Crystal; Symmetry; System; Method; Electron effective mass [m_0]
Na2Ta2Se3S; P3m1; -2% biaxial strain in the (0001) plane; GLLB-SC; 0.50